Relaxed structures from a DFT study of these cases:
- tetrakis(dimethylamido)hafnium adsorbed on a full inhibitor layer of aniline (bound by aniline + OH* → C6H6N* + H2O; 4.9 per nm²) on hydroxylated wurtzite ZnO(0001), with 5.6 bridging OH per nm²
- the reaction O-H* + Hf(NMe2)4 → O-Hf(NMe2)3* + HNMe2 (Hf(NMe2)4 = tetrakis(dimethylamido)hafnium) at a full inhibitor layer of aniline (bound by aniline + OH* → C6H6N* + H2O; 4.9 per nm²) on hydroxylated wurtzite ZnO(0001), with 5.6 bridging OH per nm²
- the reaction [C6H5N]H* + Hf(NMe2)4 → [C6H5N]Hf(NMe2)3* + HNMe2 (Hf(NMe2)4 = tetrakis(dimethylamido)hafnium) at a full inhibitor layer of aniline (bound by aniline + OH* → C6H6N* + H2O; 4.9 per nm²) on hydroxylated wurtzite ZnO(0001), with 5.6 bridging OH per nm²
- the reaction Hf(NMe2)4 → Hf(NMe2)3* + NMe2* (Hf(NMe2)4 = tetrakis(dimethylamido)hafnium) at a full inhibitor layer of aniline (bound by aniline + OH* → C6H6N* + H2O; 4.9 per nm²) on hydroxylated wurtzite ZnO(0001), with 5.6 bridging OH per nm²
- tetrakis(dimethylamido)hafnium adsorbed on a full inhibitor layer of aniline (bound by aniline + OH* → C6H6N* + H2O; 4.9 per nm²), less one molecule per cell, on hydroxylated wurtzite ZnO(0001), with 5.6 bridging OH per nm²
- the reaction O-H* + Hf(NMe2)4 → O-Hf(NMe2)3* + HNMe2 (Hf(NMe2)4 = tetrakis(dimethylamido)hafnium) at a full inhibitor layer of aniline (bound by aniline + OH* → C6H6N* + H2O; 4.9 per nm²), less one molecule per cell, on hydroxylated wurtzite ZnO(0001), with 5.6 bridging OH per nm²
- the reaction Hf(NMe2)4 → Hf(NMe2)3* + NMe2* (Hf(NMe2)4 = tetrakis(dimethylamido)hafnium) at a full inhibitor layer of aniline (bound by aniline + OH* → C6H6N* + H2O; 4.9 per nm²), less one molecule per cell, on hydroxylated wurtzite ZnO(0001), with 5.6 bridging OH per nm²
- the reaction [C6H6N]* + Hf(NMe2)4 → NMe2* + [C6H6N]Hf(NMe2)3 (Hf(NMe2)4 = tetrakis(dimethylamido)hafnium) at a full inhibitor layer of aniline (bound by aniline + OH* → C6H6N* + H2O; 4.9 per nm²), less one molecule per cell, on hydroxylated wurtzite ZnO(0001), with 5.6 bridging OH per nm²

They can include metastable forms and reference structures, such as a clean host or a free molecule. Learned potentials proposed many of the starting structures, and made any amorphous part.

A slab (C44H70HfN10O66Zn64), relaxed in r2SCAN+rVV10 with the first 72 atoms held:
255
Lattice="12.9027 0 0 -6.4513 11.174 0 0 0 35" pbc="T T F"
H -0.041 1.796 6
H 6.411 1.796 6
H -1.653 4.59 6
H 4.798 4.59 6
H -3.266 7.383 6
H 3.185 7.383 6
H -4.879 10.177 6
H 1.572 10.177 6
O -0.044 1.796 6.964
O 3.194 1.811 6.997
O 6.407 1.796 6.964
O 9.645 1.811 6.997
O -1.657 4.589 6.964
O 1.581 4.605 6.997
O 4.794 4.589 6.964
O 8.033 4.605 6.997
O -3.27 7.383 6.964
O -0.032 7.398 6.997
O 3.182 7.383 6.964
O 6.42 7.398 6.997
O -4.883 10.176 6.964
O -1.644 10.192 6.997
O 1.569 10.176 6.964
O 4.807 10.192 6.997
Zn 4.696 0.817 7.592
Zn 11.148 0.817 7.592
Zn 1.662 0.919 7.625
Zn 8.113 0.919 7.625
Zn 3.084 3.61 7.592
Zn 9.535 3.61 7.592
Zn 0.049 3.712 7.625
Zn 6.5 3.712 7.625
Zn 1.471 6.404 7.592
Zn 7.922 6.404 7.592
Zn -1.564 6.506 7.625
Zn 4.887 6.506 7.625
Zn -0.142 9.197 7.592
Zn 6.309 9.197 7.592
Zn -3.177 9.299 7.625
Zn 3.275 9.299 7.625
O 1.54 0.836 9.559
O 7.991 0.836 9.559
O 4.808 0.884 9.586
O 11.26 0.884 9.586
O -0.073 3.629 9.559
O 6.379 3.629 9.559
O 3.196 3.677 9.586
O 9.647 3.677 9.586
O -1.686 6.423 9.559
O 4.766 6.423 9.559
O 1.583 6.471 9.586
O 8.034 6.471 9.586
O -3.298 9.216 9.559
O 3.153 9.216 9.559
O -0.03 9.264 9.586
O 6.421 9.264 9.586
Zn 3.163 1.796 10.166
Zn 9.615 1.796 10.166
Zn 1.551 4.59 10.166
Zn 8.002 4.59 10.166
Zn -0.062 7.383 10.166
Zn 6.389 7.383 10.166
Zn -1.675 10.177 10.166
Zn 4.776 10.177 10.166
Zn -0.034 1.787 10.272
Zn 6.417 1.787 10.272
Zn -1.647 4.58 10.272
Zn 4.804 4.58 10.272
Zn -3.26 7.374 10.272
Zn 3.191 7.374 10.272
Zn -4.873 10.168 10.272
Zn 1.578 10.168 10.272
O 9.558 1.814 12.092
O 1.495 4.614 12.148
O -0.037 7.347 12.142
O 6.346 7.41 12.149
O 4.831 10.213 12.133
O -0.016 1.812 12.223
O 3.181 1.791 12.165
O 6.401 1.803 12.216
O 4.779 4.528 12.211
O -1.675 4.568 12.212
O 7.957 4.609 12.161
O -3.28 7.361 12.227
O 3.256 7.383 12.197
O -1.66 10.149 12.21
O 1.588 10.08 12.19
O -4.855 10.187 12.231
Zn 8.021 0.797 12.733
Zn 11.188 0.916 12.705
Zn 4.787 0.868 12.816
Zn 3.096 3.672 12.794
Zn 9.577 3.652 12.771
Zn -1.63 6.435 12.827
Zn 1.619 6.477 12.8
Zn 7.939 6.476 12.792
Zn -0.032 9.178 12.83
Zn 3.262 9.249 12.827
Zn 1.591 0.879 12.894
Zn -0.062 3.667 12.918
Zn 6.399 3.657 12.913
Zn 4.814 6.382 12.877
Zn -3.284 9.214 12.878
Zn 6.406 9.256 12.856
O 7.989 0.613 14.624
O 11.017 1.091 14.613
O 9.511 3.647 14.719
O 2.92 3.734 14.736
O 1.811 6.641 14.733
O 4.866 0.839 14.837
O 4.825 6.175 14.812
O -1.599 6.444 14.778
O 7.829 6.579 14.759
O -0.04 9.101 14.831
O 3.407 9.326 14.759
O 6.457 9.32 14.823
O 1.626 0.938 14.866
O 6.413 3.63 14.905
O -0.159 3.657 14.89
O -3.257 9.144 14.891
Zn -1.627 10.118 15.159
Zn 4.89 10.461 15.35
Zn -0.157 1.725 15.38
Zn 6.58 1.714 15.426
Zn 9.385 1.816 15.417
Zn 8.006 4.713 15.388
Zn -3.305 7.237 15.392
Zn 1.662 10.015 15.434
Zn 3.231 1.877 15.466
Zn 4.641 4.352 15.522
Zn -1.856 4.607 15.489
Zn 1.434 4.778 15.458
Zn 0.066 7.243 15.486
Zn 6.231 7.433 15.509
Zn 3.438 7.479 15.46
Zn -4.846 10.214 15.589
O 9.448 5.59 16.603
O 12.13 0.434 16.803
N 7.95 1.786 16.971
N 4.239 2.8 16.979
N 0.577 5.849 16.975
N 4.83 7.919 16.959
H 5.17 2.417 17.139
H -0.411 3.347 17.086
H 5.042 8.911 17.067
H 8.118 0.802 17.203
H -0.557 10.693 17.169
H 12.873 0.042 17.297
H -4.565 7.973 17.297
N 1.881 9.668 17.315
H 6.908 4.257 17.378
H 1.673 3.344 17.491
H 1.242 6.405 17.513
N -4.573 10.607 17.462
H 9.516 5.558 17.565
H 3.554 5.66 17.635
H 2.772 9.31 17.639
C -0.903 4.046 17.748
H 1.952 0.397 17.772
C -0.403 5.354 17.864
C -0.353 10.163 18.104
C 7.744 2.442 18.199
C 3.592 2.723 18.232
C 7.192 3.726 18.286
C 4.601 7.439 18.267
C -4.609 8.352 18.319
C 0.934 9.62 18.302
C 2.232 3.023 18.366
H 10.685 2.532 18.508
C 3.899 6.249 18.486
C -4.631 9.743 18.523
C -1.884 3.56 18.614
C -0.921 6.159 18.887
H -2.286 10.58 18.91
H -0.56 7.176 18.996
C -1.316 10.143 19.101
H 8.299 6.398 19.183
H 5.574 9.098 19.235
H 5.323 2.003 19.29
H 8.409 0.76 19.361
C 8.004 1.766 19.402
C 4.281 2.29 19.373
C 8.272 7.463 19.378
C 5.014 8.179 19.383
C 6.886 4.3 19.515
H 6.404 5.27 19.546
C 1.598 2.947 19.6
C -2.382 4.368 19.621
C 1.2 9.063 19.573
H 0.549 3.205 19.674
C -1.877 5.664 19.759
C 3.618 5.816 19.775
H 2.181 8.635 19.761
H 3.064 4.9 19.921
C -4.715 10.191 19.859
H 1.71 0.085 20.051
H 10.744 0.72 20.305
H 9.762 3.992 20.295
C -1.037 9.584 20.344
H -2.25 6.312 20.544
C 3.648 2.217 20.603
C 7.702 2.34 20.626
C 0.233 9.055 20.565
C 2.306 2.56 20.732
C 7.143 3.613 20.695
C 4.736 7.738 20.668
C 8.208 7.919 20.691
C 4.034 6.557 20.874
C -4.745 9.292 20.914
H -1.798 9.562 21.114
C 10.644 0.255 21.298
H 3.231 10.911 21.333
H -0.705 2.475 21.446
H 4.992 10.676 21.372
H 7.886 1.766 21.527
H 4.216 1.883 21.465
H 8.177 7.22 21.517
H 5.076 8.327 21.512
H 0.473 8.604 21.523
H 1.815 2.515 21.695
H 6.888 4.054 21.652
H 3.81 6.213 21.877
H -4.807 9.675 21.928
H -0.043 1.156 22.433
N 10.744 1.23 22.358
C -0.866 1.885 22.36
H 8.995 5.323 22.414
H -2.345 4.504 22.504
H 6.038 0.488 22.758
C 9.719 4.863 23.104
H -0.769 2.569 23.214
H 6.391 2.113 23.362
H 1.124 9.794 23.402
C 6.469 1.049 23.601
N 7.845 0.673 23.836
H -2.811 5.66 23.765
Hf 9.549 1.793 23.895
N 9.129 3.781 23.856
H 7.253 4.717 24.19
C 1.508 10.448 24.198
H 2.554 10.171 24.373
H 5.838 0.854 24.482
C 8.077 4.237 24.741
H 5.065 10.823 24.763
H 0.951 10.214 25.118
H 7.643 3.399 25.3
H 8.445 4.968 25.477
N 10.601 1.348 25.595
C 11.461 0.19 25.712
H 12.487 0.474 25.991
H 4.653 10.659 26.48
H 9.94 2.995 26.721
C 10.577 2.113 26.821
H -1.32 2.465 27.101
H 10.198 1.521 27.669

A slab (C44H70HfN10O66Zn64), relaxed in r2SCAN+rVV10 with the first 72 atoms held:
255
Lattice="12.9027 0 0 -6.4513 11.174 0 0 0 35" pbc="T T F"
H -0.041 1.796 6
H 6.411 1.796 6
H -1.653 4.59 6
H 4.798 4.59 6
H -3.266 7.383 6
H 3.185 7.383 6
H -4.879 10.177 6
H 1.572 10.177 6
O -0.044 1.796 6.964
O 3.194 1.811 6.997
O 6.407 1.796 6.964
O 9.645 1.811 6.997
O -1.657 4.589 6.964
O 1.581 4.605 6.997
O 4.794 4.589 6.964
O 8.033 4.605 6.997
O -3.27 7.383 6.964
O -0.032 7.398 6.997
O 3.182 7.383 6.964
O 6.42 7.398 6.997
O -4.883 10.176 6.964
O -1.644 10.192 6.997
O 1.569 10.176 6.964
O 4.807 10.192 6.997
Zn 4.696 0.817 7.592
Zn 11.148 0.817 7.592
Zn 1.662 0.919 7.625
Zn 8.113 0.919 7.625
Zn 3.084 3.61 7.592
Zn 9.535 3.61 7.592
Zn 0.049 3.712 7.625
Zn 6.5 3.712 7.625
Zn 1.471 6.404 7.592
Zn 7.922 6.404 7.592
Zn -1.564 6.506 7.625
Zn 4.887 6.506 7.625
Zn -0.142 9.197 7.592
Zn 6.309 9.197 7.592
Zn -3.177 9.299 7.625
Zn 3.275 9.299 7.625
O 1.54 0.836 9.559
O 7.991 0.836 9.559
O 4.808 0.884 9.586
O 11.26 0.884 9.586
O -0.073 3.629 9.559
O 6.379 3.629 9.559
O 3.196 3.677 9.586
O 9.647 3.677 9.586
O -1.686 6.423 9.559
O 4.766 6.423 9.559
O 1.583 6.471 9.586
O 8.034 6.471 9.586
O -3.298 9.216 9.559
O 3.153 9.216 9.559
O -0.03 9.264 9.586
O 6.421 9.264 9.586
Zn 3.163 1.796 10.166
Zn 9.615 1.796 10.166
Zn 1.551 4.59 10.166
Zn 8.002 4.59 10.166
Zn -0.062 7.383 10.166
Zn 6.389 7.383 10.166
Zn -1.675 10.177 10.166
Zn 4.776 10.177 10.166
Zn -0.034 1.787 10.272
Zn 6.417 1.787 10.272
Zn -1.647 4.58 10.272
Zn 4.804 4.58 10.272
Zn -3.26 7.374 10.272
Zn 3.191 7.374 10.272
Zn -4.873 10.168 10.272
Zn 1.578 10.168 10.272
O 3.176 1.748 12.139
O 9.618 1.789 12.125
O -0.035 7.378 12.122
O 6.355 7.383 12.129
O 6.426 1.794 12.213
O 4.806 4.527 12.191
O -1.659 4.58 12.214
O 1.488 4.603 12.177
O 7.988 4.613 12.162
O -3.298 7.384 12.22
O 3.23 7.364 12.205
O 1.552 10.109 12.184
O -4.871 10.181 12.221
O -1.703 10.153 12.179
O 4.78 10.226 12.185
O -0.023 1.79 12.25
Zn 3.133 3.62 12.692
Zn 9.595 3.646 12.742
Zn 4.794 0.848 12.798
Zn 8.04 0.806 12.758
Zn 11.22 0.926 12.825
Zn 4.823 6.384 12.841
Zn -1.643 6.481 12.785
Zn 1.574 6.498 12.784
Zn 7.953 6.488 12.806
Zn -0.089 9.216 12.818
Zn 3.186 9.232 12.804
Zn 6.428 9.234 12.839
Zn -0.086 3.632 12.897
Zn 6.423 3.651 12.87
Zn 1.607 0.826 12.982
Zn -3.316 9.241 12.983
O 3.056 3.722 14.625
O 8.092 0.677 14.664
O 9.609 3.604 14.695
O -1.548 6.479 14.707
O 6.228 9.162 14.745
O 4.931 0.878 14.797
O 4.806 6.165 14.768
O 7.852 6.537 14.794
O 1.707 6.56 14.769
O -0.05 9.175 14.776
O 3.183 9.239 14.77
O 11.159 1.015 14.897
O 1.675 1.093 14.873
O 6.489 3.65 14.856
O -3.168 9.088 14.911
O -0.153 3.692 14.965
Zn 1.48 4.699 15.043
Zn 4.795 10.3 14.991
Zn 8.103 4.682 15.304
Zn -1.673 10.137 15.261
Zn 6.626 1.763 15.386
Zn 3.306 1.878 15.408
Zn 4.728 4.356 15.446
Zn -1.788 4.682 15.4
Zn -3.278 7.256 15.359
Zn 3.372 7.375 15.414
Zn 0.004 1.76 15.511
Zn 9.438 1.842 15.513
Zn 6.21 7.399 15.482
Zn 1.557 10.063 15.495
Zn 0.002 7.384 15.561
O 9.642 5.524 16.57
H 5.664 0.1 16.737
H 4.739 8.874 16.837
N 4.277 2.918 16.938
N 4.704 7.86 16.93
N 7.938 1.899 17.027
H 1.693 3.603 16.952
H 0.923 0.385 17.145
H 8.021 0.906 17.277
H 5.154 2.519 17.272
N 0.408 6.669 17.304
O 0.252 1.038 17.388
H 7.548 4.572 17.386
N 1.419 9.994 17.43
H -3.17 5.585 17.529
H 1.4 6.527 17.469
H -2.088 7.488 17.626
C -0.871 10.744 17.684
C 2.144 3.531 17.937
H 2.123 9.47 17.934
H 3.59 0.29 18.052
C 3.482 3.138 18.061
C 7.658 2.58 18.221
C 0.292 10.116 18.187
C 7.481 3.968 18.285
H 4.816 5.518 18.276
C 4.408 7.634 18.28
H 10.636 0.977 18.427
H -1.899 3.422 18.455
C -0.248 6.802 18.497
C -1.607 7.168 18.547
C -1.998 10.959 18.478
H 3.983 9.698 18.65
H 0.359 4.203 18.895
C 4.496 6.369 18.87
C 1.349 3.792 19.048
C 4.027 8.709 19.096
Zn 0.421 1.599 19.209
H 6.564 10.003 19.28
H 7.561 0.8 19.425
C 7.489 1.878 19.43
C 3.971 2.945 19.362
C 10.729 0.96 19.526
H 4.99 2.603 19.493
C 7.247 4.624 19.485
H 7.159 5.701 19.485
C 10.949 3.343 19.557
C 0.257 9.742 19.55
H 1.464 6.399 19.74
C 0.395 6.587 19.734
C -2.303 7.217 19.741
H -3.339 7.535 19.741
H 6.605 7.602 19.705
H 11.193 0.014 19.813
H 9.89 3.419 19.819
C -2.004 10.576 19.806
H 9.716 0.971 19.939
N 11.539 2.084 20.021
H -1.442 4.202 19.994
H 1.134 9.27 19.979
C 4.259 6.218 20.231
C 7.036 9.628 20.184
C 1.87 3.646 20.337
C -0.852 9.984 20.334
C 7.078 8.263 20.42
C 3.765 8.547 20.444
H -2.878 10.723 20.422
C 3.182 3.196 20.471
C 7.204 2.527 20.621
C 7.105 3.913 20.67
H 4.401 5.246 20.677
N 1.047 0.745 20.875
C -0.305 6.638 20.927
C -1.667 6.927 20.947
C 3.884 7.293 21.028
H 3.513 9.416 21.04
C -5.301 10.525 21.089
H 1.88 1.193 21.24
H 1.265 3.907 21.203
H -0.832 9.689 21.377
H 7.053 1.935 21.518
H 3.62 3.074 21.455
H 6.906 4.427 21.603
C 7.703 7.755 21.551
H 7.748 6.686 21.722
H 9.571 3.031 21.918
H 0.232 6.471 21.856
H -2.213 6.992 21.879
H 9.067 1.056 22.099
H 9.918 4.745 22.084
H 3.713 7.156 22.089
Hf -0.73 1.661 22.183
C -4.652 10.007 22.219
C -4.601 8.639 22.442
H 2.51 10.509 22.46
C 10.034 3.769 22.576
N 10.872 0.197 22.757
C 9.427 0.281 22.775
N -1.478 3.451 22.832
H 2.67 1.865 22.854
H -4.198 10.688 22.928
H 4.529 9.299 23.16
H -4.094 8.262 23.323
H -1.042 5.443 23.366
H 9.447 3.789 23.509
N 0.732 1.677 23.65
H 5.97 10.216 23.6
C 4.88 10.256 23.569
C -0.905 4.421 23.741
H 9.039 0.503 23.782
C 2.139 1.921 23.806
H 0.164 4.246 23.871
H 2.345 2.917 24.235
H 2.611 1.191 24.484
H 4.509 10.329 24.603
H -1.383 4.378 24.732
H 11.928 1.504 24.89
C 0.113 1.603 24.967
H 0.487 0.737 25.534
H 0.315 2.504 25.564

A slab (C32H46N6O66Zn64), relaxed in r2SCAN+rVV10 with the first 72 atoms held:
214
Lattice="12.9027 0 0 -6.4513 11.174 0 0 0 35" pbc="T T F"
H -0.041 1.796 6
H 6.411 1.796 6
H -1.653 4.59 6
H 4.798 4.59 6
H -3.266 7.383 6
H 3.185 7.383 6
H -4.879 10.177 6
H 1.572 10.177 6
O -0.044 1.796 6.964
O 3.194 1.811 6.997
O 6.407 1.796 6.964
O 9.645 1.811 6.997
O -1.657 4.589 6.964
O 1.581 4.605 6.997
O 4.794 4.589 6.964
O 8.033 4.605 6.997
O -3.27 7.383 6.964
O -0.032 7.398 6.997
O 3.182 7.383 6.964
O 6.42 7.398 6.997
O -4.883 10.176 6.964
O -1.644 10.192 6.997
O 1.569 10.176 6.964
O 4.807 10.192 6.997
Zn 4.696 0.817 7.592
Zn 11.148 0.817 7.592
Zn 1.662 0.919 7.625
Zn 8.113 0.919 7.625
Zn 3.084 3.61 7.592
Zn 9.535 3.61 7.592
Zn 0.049 3.712 7.625
Zn 6.5 3.712 7.625
Zn 1.471 6.404 7.592
Zn 7.922 6.404 7.592
Zn -1.564 6.506 7.625
Zn 4.887 6.506 7.625
Zn -0.142 9.197 7.592
Zn 6.309 9.197 7.592
Zn -3.177 9.299 7.625
Zn 3.275 9.299 7.625
O 1.54 0.836 9.559
O 7.991 0.836 9.559
O 4.808 0.884 9.586
O 11.26 0.884 9.586
O -0.073 3.629 9.559
O 6.379 3.629 9.559
O 3.196 3.677 9.586
O 9.647 3.677 9.586
O -1.686 6.423 9.559
O 4.766 6.423 9.559
O 1.583 6.471 9.586
O 8.034 6.471 9.586
O -3.298 9.216 9.559
O 3.153 9.216 9.559
O -0.03 9.264 9.586
O 6.421 9.264 9.586
Zn 3.163 1.796 10.166
Zn 9.615 1.796 10.166
Zn 1.551 4.59 10.166
Zn 8.002 4.59 10.166
Zn -0.062 7.383 10.166
Zn 6.389 7.383 10.166
Zn -1.675 10.177 10.166
Zn 4.776 10.177 10.166
Zn -0.034 1.787 10.272
Zn 6.417 1.787 10.272
Zn -1.647 4.58 10.272
Zn 4.804 4.58 10.272
Zn -3.26 7.374 10.272
Zn 3.191 7.374 10.272
Zn -4.873 10.168 10.272
Zn 1.578 10.168 10.272
O 3.18 1.752 12.142
O 9.612 1.78 12.11
O -0.041 7.372 12.143
O 6.371 7.372 12.142
O 6.425 1.809 12.213
O 4.818 4.535 12.192
O -1.664 4.597 12.208
O 1.492 4.625 12.198
O 7.973 4.622 12.156
O 3.219 7.345 12.21
O -3.299 7.37 12.207
O 1.559 10.108 12.179
O -4.877 10.192 12.213
O -1.688 10.165 12.196
O 4.791 10.213 12.169
O -0.016 1.792 12.254
Zn 3.148 3.631 12.669
Zn 9.581 3.65 12.699
Zn 8.033 0.808 12.755
Zn 4.805 0.873 12.795
Zn 11.213 0.912 12.789
Zn -1.66 6.49 12.835
Zn 1.568 6.522 12.845
Zn -0.068 9.212 12.822
Zn 3.195 9.224 12.782
Zn 6.433 9.227 12.84
Zn -0.099 3.645 12.866
Zn 6.429 3.659 12.906
Zn 4.826 6.389 12.854
Zn 7.972 6.48 12.858
Zn -3.339 9.215 12.946
Zn 1.62 0.823 12.987
O 9.596 3.572 14.625
O 3.078 3.727 14.602
O 8.068 0.666 14.651
O 3.199 9.226 14.727
O 6.259 9.17 14.748
O 4.938 0.901 14.836
O 11.143 0.991 14.837
O 4.798 6.19 14.788
O -1.579 6.46 14.757
O 7.914 6.522 14.845
O -3.164 9.08 14.85
O -0.027 9.202 14.802
O 1.691 1.099 14.887
O 6.47 3.645 14.887
O -0.153 3.698 14.945
O 1.687 6.57 14.883
Zn 1.493 4.681 14.973
Zn -1.688 10.176 15.044
Zn 4.798 10.276 14.996
Zn -0.023 1.752 15.371
Zn 3.313 1.912 15.417
Zn -1.825 4.639 15.389
Zn 8.11 4.637 15.382
Zn 6.634 1.745 15.454
Zn 9.433 1.832 15.461
Zn 4.717 4.388 15.483
Zn -3.249 7.262 15.539
Zn 3.408 7.433 15.482
Zn 6.263 7.387 15.452
Zn 1.59 10.069 15.512
Zn -0.017 7.396 15.6
O 9.598 5.24 16.623
H -2.04 8.752 16.941
N 7.974 1.896 17.015
N 4.223 2.975 16.971
N 4.805 7.902 16.954
H 5.097 8.879 16.971
H 1.689 3.885 17.075
H 0.91 0.475 17.151
O 0.042 0.891 17.236
H 8.162 0.928 17.299
H 5.112 2.594 17.293
H 6.891 4.373 17.252
H -0.522 10.987 17.342
N 1.928 9.974 17.411
N -0.208 6.953 17.469
H 9.569 5.303 17.585
C -2.364 7.999 17.651
H 2.771 9.472 17.668
H 3.255 5.928 17.795
H -4.317 8.851 17.853
C 2.065 3.48 18.012
H 0.484 6.431 17.993
C 3.383 3.007 18.087
C -1.379 7.091 18.131
C 7.723 2.617 18.2
C 7.154 3.898 18.195
C -3.618 8.118 18.249
C 4.64 7.496 18.283
C -0.269 10.5 18.286
C 1.006 9.918 18.427
C 3.786 6.434 18.6
Zn -0.479 1.361 18.907
H 0.218 3.866 19.02
C 1.21 3.425 19.107
H 5.968 8.971 19.114
H -2.179 10.907 19.156
C 3.816 2.505 19.33
H 6.378 5.542 19.322
C -1.727 6.359 19.292
C -3.959 7.323 19.335
C 5.291 8.151 19.342
C -1.197 10.473 19.316
H 4.842 2.162 19.428
C 6.834 4.561 19.372
H 8.373 1.028 19.489
C 7.957 2.027 19.453
H -0.983 5.705 19.739
C 1.295 9.315 19.671
H 7.961 7.379 19.784
H 2.263 8.841 19.81
C 3.588 6.04 19.914
C -2.985 6.464 19.858
H 2.914 5.22 20.128
H 4.166 10.694 20.117
N 11.301 1.507 20.301
C 1.641 2.879 20.318
C 2.957 2.426 20.412
C -0.897 9.875 20.533
C 7.623 2.683 20.628
C 7.063 3.958 20.602
H -3.225 5.856 20.725
C 5.085 7.76 20.657
C 0.362 9.295 20.693
H -1.197 3.513 20.789
C 10.704 0.312 20.864
C 4.233 6.701 20.955
H 9.69 0.524 21.229
C 11.282 2.61 21.23
H 0.984 2.847 21.176
H 3.324 2.018 21.346
H -1.631 9.838 21.327
H 10.246 2.848 21.508
H 6.789 4.465 21.519
H 5.595 8.288 21.455
H 7.786 2.181 21.576
H 0.617 8.809 21.629
H 4.825 11.085 21.716
H 4.07 6.398 21.981
H -1.073 2.395 22.164

A molecule (C12H24HfN4), relaxed in r2SCAN+rVV10:
41
C12H24HfN4
N 0.187 -0.854 -1.281
C 0.843 -0.097 -2.238
C 1.022 1.287 -2.061
C 1.69 2.047 -3.009
C 2.198 1.463 -4.165
C 2.021 0.096 -4.355
C 1.357 -0.672 -3.412
H 0.091 -1.813 -1.598
H 0.608 1.763 -1.177
H 1.809 3.111 -2.843
H 2.718 2.06 -4.902
H 2.406 -0.38 -5.25
H 1.23 -1.738 -3.575
Hf -0.435 -0.397 0.661
C -2.3 1.661 -0.257
N -1.207 1.465 0.679
C -0.825 2.686 1.349
H -3.214 2.003 0.248
H -2.048 2.396 -1.034
H -2.544 0.722 -0.772
H -0.513 3.461 0.632
H 0.004 2.498 2.032
H -1.658 3.104 1.933
C -3.203 -1.7 1.604
N -1.805 -1.755 1.249
C -1.27 -3.104 1.276
H -3.563 -0.671 1.567
H -3.377 -2.081 2.621
H -3.82 -2.303 0.922
H -0.201 -3.103 1.017
H -1.351 -3.558 2.274
H -1.779 -3.767 0.563
C 1.308 -1.066 3.215
N 1.136 -0.425 1.931
C 2.353 0.212 1.463
H 0.378 -1.543 3.531
H 2.094 -1.835 3.186
H 1.593 -0.341 3.991
H 2.201 0.679 0.482
H 2.69 0.997 2.153
H 3.176 -0.509 1.349
